We ran HSEsol on KCu₃VS₄ (P4̄3m, cubic) and found that its computed band gap is 0.0 eV.